DFT results

* amorphous SiO2 with 4.1 OH per nm², tetrakis(dimethylamido)hafnium adsorbed on a full inhibitor layer of butyltrihydroxysilane (bound by Si(nBu)(OH)3 + H* → SiC4H11O2* + H2O; 2.8 per nm²), 1.45 nm² cell: rev-vdW-DF2//r²SCAN+rVV10 (remark: not checked against measurements; one patch of a glass that a learned potential made; the slab has a lower form) adsorption energy for molecular (undissociated) adsorption, negative if favorable -1.20 eV